First-principles data

compound	space group	case	theory	electronic density of states near the Fermi level (within about 0.4 eV) [states/eV per atom]
B3N2P	P3m1	S substituting for P, 1 in 4	GFN1-xTB (tight binding)	0.117
rhombohedral MoN3TaW	R3, rhombohedral	substitutional Bi on the Mo site, site fraction 1/4	GGA-PBEsol	0.411